{"compound": "A-type Y2O3", "system": "neutral O vacancy (6-fold site), 30-site supercell, μ_Y at the Y-rich limit", "method": "DFT (PBE)", "remark": "doubtful: it includes the strain energy of another functional's geometry", "formation energy [eV]": 0.36}
{"compound": "NbTi3C2Si2", "space_group": "Pmm2, no. 25", "system": "neutral Ti vacancy (site 1 of 3), vs. pure elements, 32 atoms/cell", "method": "DFT-LDA", "remark": "doubtful: it includes the strain energy of another functional's geometry", "formation energy [eV]": 3.78}
{"compound": "ScAuGe", "space_group": "P6_3mc, no. 186", "system": "neutral Sc vacancy, vs. pure elements, 36 atoms/cell", "method": "rev-vdW-DF2", "remark": "doubtful: it includes the strain energy of another functional's geometry", "formation energy [eV]": 2.45}
{"compound": "Si3Ge2Sn", "space_group": "P3m1, no. 156", "system": "neutral H interstitial, vs. pure elements, 24 atoms/cell", "method": "DFT (PBE)", "remark": "doubtful: it includes the strain energy of another functional's geometry", "formation energy [eV]": 1.38}
{"compound": "Ti4C3N", "space_group": "Pm-3m, no. 221", "system": "neutral Ti vacancy (next to 4 C and 2 N), vs. pure elements, 32 atoms/cell", "method": "DFT (PBEsol)", "formation energy [eV]": 7.33}
{"compound": "KPd2O3", "space_group": "R-3m, no. 166", "system": "neutral K vacancy, vs. pure elements, 24 atoms/cell", "method": "DFT-LDA", "remark": "doubtful: it includes the strain energy of another functional's geometry", "formation energy [eV]": 3.05}
{"compound": "GeSn3O8", "space_group": "P2/m", "system": "neutral Sn-on-Ge antisite, 48-atom cell, from the pure elements", "method": "DFT (r2SCAN)", "formation energy [eV]": -0.48}
{"compound": "PbSnSSe", "space_group": "R3m, no. 160", "system": "neutral S-on-Sn antisite defect, vs. pure elements, 28 atoms/cell", "method": "DFT (PBEsol)", "formation energy [eV]": 2.04}
{"compound": "Na6S5O", "space_group": "P31m, no. 157", "system": "neutral S vacancy (site 2 of 3), vs. pure elements, 36 atoms/cell", "method": "DFT (r2SCAN)", "formation energy [eV]": 0.52}
{"compound": "HfZrTi2O8", "space_group": "Pm, no. 6", "system": "neutral H interstitial, vs. pure elements, 24 atoms/cell", "method": "MACE-MPA-0 (machine-learned potential)", "formation energy [eV]": -0.13}
{"compound": "GaAl2As3", "space_group": "P3m1, no. 156", "system": "neutral interstitial Ga, vs. pure elements, 24 atoms/cell", "method": "DFT-LDA", "remark": "doubtful", "formation energy [eV]": 2.66}
{"compound": "Si2CGe", "space_group": "R3m, no. 160", "system": "neutral Si-on-Ge antisite defect (site 1 of 2), vs. pure elements, 32 atoms/cell", "method": "DFT (PBEsol)", "remark": "doubtful: it includes the strain energy of another functional's geometry", "formation energy [eV]": -0.42}
{"compound": "MnFe6Co", "space_group": "Amm2, no. 38", "system": "neutral Co-on-Fe antisite defect (site 4 of 4), vs. pure elements, 32 atoms/cell", "method": "DFT (r2SCAN)", "remark": "doubtful: it includes the strain energy of another functional's geometry", "formation energy [eV]": -0.47}
{"compound": "CdMg3S3Te", "space_group": "P3m1, no. 156", "system": "neutral Te vacancy, vs. pure elements, 32 atoms/cell", "method": "DFT (r2SCAN)", "formation energy [eV]": 3.10}
{"compound": "GaAlAs2", "space_group": "Pmc21", "system": "neutral Al-on-Ga antisite, 32-atom cell, from the pure elements", "method": "PBE+D3(BJ)", "remark": "doubtful: it includes the strain energy of another functional's geometry", "formation energy [eV]": -0.23}
{"compound": "VSiC2", "space_group": "P3m1, no. 156", "system": "neutral vanadium vacancy (site 1 of 2), vs. pure elements, 32 atoms/cell", "method": "SevenNet-l3i5 (machine-learned potential)", "formation energy [eV]": 3.88}
{"compound": "β-Si3N4", "space_group": "P6_3/m, no. 176", "system": "neutral Si vacancy, 28-site supercell, μ_N at the N-rich limit", "method": "PET-OMat-S (machine-learned potential)", "formation energy [eV]": 8.53}
{"compound": "Pb3ZrTi2O9", "space_group": "Pm, no. 6", "system": "neutral Zr-on-Ti antisite defect (5-fold site), vs. pure elements, 30 atoms/cell", "method": "LAK", "remark": "doubtful: it includes the strain energy of another functional's geometry", "formation energy [eV]": -0.60}
{"compound": "rocksalt PbS", "system": "neutral S vacancy, 32-site supercell, μ_Pb at the Pb-rich limit", "method": "DFT (PBEsol)", "remark": "doubtful: it includes the strain energy of another functional's geometry", "formation energy [eV]": 1.17}
{"compound": "Ge4Si3", "space_group": "Cm", "system": "neutral Si vacancy (site 5 of 6), 42-atom cell, Ge-rich", "method": "DFT-LDA", "remark": "doubtful: it includes the strain energy of another functional's geometry", "formation energy [eV]": 3.13}
{"compound": "InAl4P3As2", "space_group": "Cm, no. 8", "system": "neutral Al-on-As antisite defect (site 1 of 2), vs. pure elements, 30 atoms/cell", "method": "DFT (r2SCAN)", "formation energy [eV]": 4.22}
{"compound": "PtAgCu3", "space_group": "R3m, no. 160", "system": "neutral Ag-on-Pt antisite defect, vs. pure elements, 35 atoms/cell", "method": "DFT (PBE)", "formation energy [eV]": 0.63}
{"compound": "2H-MoS2", "space_group": "P6_3/mmc, no. 194", "system": "neutral Mo vacancy, biaxially strained by +1.5% in the (0001) plane, supercell of 24 atoms, sulfur-rich", "method": "SevenNet-0+D3(BJ) (machine-learned potential)", "formation energy [eV]": 2.73}
{"compound": "ZrN", "space_group": "P6_3/mmc, no. 194", "system": "neutral Zr vacancy, 36-site supercell, μ_N at the N-rich limit", "method": "DFT (PBEsol)", "formation energy [eV]": 0.84}